First-principles data

Compound	Symmetry	Case	Functional	Remark	Result
a-InGaZnO (In:Ga:Zn = 5:1:3)	-	O atom (bonded to 4 In and 1 Zn at 2.17 to 2.51 Å), defect-free, quenched sample 5	LAK on r²SCAN geometries	such values missed their lab check; a learned potential made the glass; the sign means little, as η is near 1	NQCC C_Q for ¹⁷O 1.58 MHz
clean monoclinic ZrO2(-111) slab	-	P atom (bonded to 3 H, and to Zr of the surface) of intact adsorbed PH3, coverage 0.75 per nm²	HSE06 ΔSCF on r²SCAN+rVV10 geometries	not checked against measurements	P 2p3/2 binding energy shift relative to P bonded to 3 H in gas-phase PH3 -0.45 eV
the reaction SiH2I2* → SiHI2* + H* on Si-terminated NiSi2(111) precovered with 8.7 Cl per nm²	-	1.15 nm² cell	harmonic transition-state theory on r²SCAN+rVV10//rev-vdW-DF2	the same calculation in rev-vdW-DF2 missed its lab check on clean surfaces' barriers; the surface itself rearranges; an adsorbed state may be short-lived; the layer rearranges into a higher form than its reference, and a lower one may exist	log10 of the reverse rate coefficient in s⁻¹ per surface site at 300 °C, for unit coverages of the reacting species 4.0
amorphous Al2O3 with 7.2 OH per nm²	-	C atom (in a molecule with no bond to the surface; bonded to H, 2 C and Pt; one of 4 alike) of intact adsorbed Pt(MeCp)Me3, coverage 0.90 per nm²	r²SCAN on r²SCAN+rVV10 geometries	one small patch, and a learned potential made the glass; the surface is metastable, as it has a lower form	ground-state Bader charge of C -0.15 e; Bader charge on C in the core-hole state, including the charge of the hole -1.23 e; extra electrons in the adsorbate's Bader volumes with the core hole relative to the ground state (overestimate of charge transfer) 0.06; peak-to-peak variation of the initial-state carbon 1s shift among like atoms 0.42 eV
α-quartz SiO2	P3221	Zr on Si's site next to interstitial K, charge 0, spin 1/2, about C1 symmetry, nucleus: Si with 4 O at 1.58 to 1.63 Å, 3.23 Å from the atom with the most spin	DD-PBE0 on HSE06 geometries	this charge is never the stable one; the isotropic part lacks core polarization	²⁹Si isotropic hyperfine coupling constant -3.64 MHz; ²⁹Si dipolar hyperfine coupling T (A∥ = a_iso + 2T) -0.56 MHz
β-Si3N4(0001) (NH2: 6.0 nm⁻², NH: 6.0 nm⁻²)	-	band of the bend of NH bonded to Hf and N (mixed with the twist of NH2 bonded to Hf and N; one mode per cell) at the reacting site after the step N-HfCl3* + N2H4 → N-HfCl2(NHNH2)* + HCl (earlier: HfCl4 binds at N-H and loses Cl as HCl), 1.5 nm² cell	PBEsol	not checked against measurements; the product may have lower forms; rough, from few k-points	in-plane IR intensity per cell (x + y) 5.2 km/mol
Pca21 ZrO2 with S replacing 1.56% of the anions	-	stress-free, Zr32O63S cell, uniform polarization reversal through the tetragonal structure	r²SCAN+rVV10	not checked against measurements	ΔE between final and initial polarization states, E_final − E_initial, with dopants kept on their original sites 0.1 meV per formula unit; ½ΔP on switching, c-axis component 56.1 μC/cm2
B occupying a subsurface interstitial site under ferromagnetic Ni(100)	-	1.8 B atoms/nm², most stable site 2.15 to 4.3 Å deep	BEEF-vdW on rescaled rev-vdW-DF2 geometries	the same calculation in rev-vdW-DF2 missed its lab check on pure metals	reaction energy ΔE for BH3(g) → absorbed B + 3/2 H2(g) (ΔE < 0 exothermic) -0.71 eV; relative energy vs. surface B 0.73 eV
Ir(C2H4)2Cp adsorbed on Ir(211)	-	-	rev-vdW-DF2	an adsorbate's ring lies on the surface, and has nearly left its metal; some starts fell apart, so it may be short-lived	shortest H–Ir bond length between adsorbate and surface 1.96 Å
zinc-blende GaAs	F-43m	Ga on As's site next to O on As's site, charge -1, atom: O with 3 Ga at 2.01 to 2.03 Å, part of the defect	HSE06 ΔSCF on r²SCAN geometries	such values missed their lab check; one k-point can split like atoms by about 0.3 eV	ΔEB(O 1s) relative to O_As (q = +1) -0.41 eV
Σ = 13 (510)[001] symmetrical tilt grain boundary decorated with ruthenium in face-centred cubic Cu	-	1.02 solute atoms per nm²	RPBE	the same calculation in r2SCAN missed its lab check	strongest-binding-site segregation energy, relative to the most stable site in bulk Cu (negative if bound) -0.01 eV
the reaction MoO2Cl2* → MoOCl2* + O* on Mo(110) precovered with 3.6 C2H5 per nm²	-	1.12 nm² cell	harmonic transition-state theory on optB88-vdW//rev-vdW-DF2	the same calculation in rev-vdW-DF2 missed its lab check on clean surfaces' barriers; the layer rearranges into a higher form than its reference, and a lower one may exist; may be too fast, as any rise to the separated fragments isn't counted	log10(sr) at 300 °C, with sr the reactive sticking coefficient without blocking by the layer 0.0
bare (100)-oriented germanium surface with asymmetric dimers in a primitive (2×2) pattern	-	surface Ge atom (bonded to 3 Ge, and to Hf of the adsorbate; 0.4 Å below the adsorbate-free surface's top heavy atom) beside intact adsorbed HfCp(NMe2)3, coverage 0.78 per nm²	r²SCAN ΔSCF on r²SCAN+rVV10 geometries	its lab check passed, but had no case like this; partly dissociated, with a bond stretched by over 18%; a 3p hole stands in for the 3d one	EB(Ge 3d5/2) (adsorbate-free surface E_vac = 0, calibrated to one experimental line) 33.18 eV; ΔEB(Ge 3d5/2) relative to the substrate line -0.62 eV; Ge 3d5/2 CLS in the initial-state approximation, relative to the substrate peak -0.60 eV; final-state relaxation term in BE(Ge 3d5/2) − BE(substrate Ge 3d5/2) -0.02 eV
amorphous indium gallium oxide with an atomic In:Ga ratio of 3:1	-	O atom (bonded to 3 In and 1 Ga; 3.58 Å from the defect) at an O vacancy holding one H (charge -1; as H on metal; the missing O was bonded to 3 In and 1 Ga; nearest metals In at 1.9 Å, In at 2.0 Å, Ga at 2.1 Å, In at 2.7 Å and Ga at 3.7 Å)	r2SCAN	not checked against measurements; a learned potential made the glass; it may ionize in a larger cell; metals trap two of the electrons, and in HSE06 such forms are almost never as stable as charge +1; without the cell's charged background, about 0.2 eV higher per unit of positive charge; with the core hole its sign may differ	O 1s BE shift (initial state only) vs. mean O BE of the defect-free film 0.93 eV; defect-induced initial-state shift in the O 1s binding energy of the same atom -0.03 eV
sphalerite (zinc(II) sulfide)	-	antisite sulfur on the zinc sublattice (S(Zn)), net spin 0 μB at charge 0 and 1 μB at charge -1	r2SCAN	a lower electronic state was found; such values missed their lab check	structural relaxation energy of the q = 0 state from the atomic positions of the q = -1 state 0.81 eV; structural relaxation energy of the q = -1 state from the atomic positions of the q = 0 state 1.28 eV
amorphous indium zinc oxide with an atomic In:Zn ratio of 5:1	-	O atom (of a hydroxyl; neighbours Zn at 1.98 Å (which has 4 O), Zn at 2.12 Å (5 O), In at 2.21 Å (6 O); H at 1.026 Å; 1.03 Å from the defect) at interstitial H (charge +1; as a hydroxyl; nearest metals Zn at 2.5 Å, Zn at 2.5 Å, In at 2.7 Å, In at 2.7 Å and In at 2.8 Å), 1 eV broadening, energy scale calibrated to ZnO's measured peak	r²SCAN with half a core hole	not checked against measurements; a learned potential made the glass	absolute height of the 1st of 3 peaks in the oxygen K-edge absorption spectrum 0.85 Mb; O K-edge XANES peak height (absolute cross section, 2nd of 3 peaks) 0.87 Mb; oxygen K-edge X-ray absorption cross section at peak 3 of 3 1.59 Mb